Calculated properties

Formula	Symmetry	Case	Method	Remark	Result
monoclinic WMoVS<sub>6</sub>	Cm	-	rev-vdW-DF2	-	DOS near E<sub>F</sub> (about ±0.2 eV) 0.382 states/eV per atom
Bi4PO4Cl	C2/m	(010) surface, 5.7 Å film	DFT-PBE	doubtful	vacuum work function 3.56 eV